Simulation summary

Formula & Case & Theory & Remark & Log10 of the backward rate constant in s⁻¹ (300 °C, per site at unit coverages) \\
\hline
NH3* → NH2* + H* on Mo(110) already carrying 7.1 × 10¹⁴ NH/cm² & 1.12 nm² cell & harmonic transition-state theory on rev-vdW-DF2 & this method missed its lab check on clean surfaces' barriers; the layer has a lower arrangement that the search missed; counts from the reactant's rearranged layer; the search may have missed a lower arrangement of the layer & 0.6 \\
surface reaction Ru(PF3)5_ads → Ru(PF3)4_ads + PF3_ads on Ru(0001) with an O precoverage of 7.5 × 10¹⁴ atoms/cm² & 1.59 nm² cell & harmonic transition-state theory on rev-vdW-DF2 & this method missed its lab check on clean surfaces' barriers; an adsorbed state may be short-lived & -5.2 \\
surface step MoO2Br2* + SiH3* → MoO2Br* + SiH3Br* on the silicon-terminated (112) face of tetragonal MoSi2 & - & harmonic transition-state theory on r2SCAN+rVV10//rev-vdW-DF2 & the same calculation in rev-vdW-DF2 missed its lab check on barriers; the surface itself rearranges & 2.5 \\
reaction TiCl4* + SiH3* → TiCl3* + SiH3Cl* on Si-terminated C49-TiSi2(021) (axes a < c < b) & - & harmonic transition-state theory on rev-vdW-DF2 & this method missed its lab check on barriers; the surface itself rearranges; DFT didn't follow the whole path & 5.8 \\
the reaction CH3C(CH2)NH2* → CH2C(CH2)NH2* + H* on Mo/N-terminated β-Mo2N(001) & - & harmonic transition-state theory on RPBE//rev-vdW-DF2 & the program warned about an electronic state & 5.4 \\
bond scission of adsorbed O3 that gives O2* and O* on rhodium (111) & - & harmonic transition-state theory on RPBE//rev-vdW-DF2 & it probably has a faster way to split; no saddle, as the path falls straight to the products; a reactant or product has no intact minimum & -7.5 \\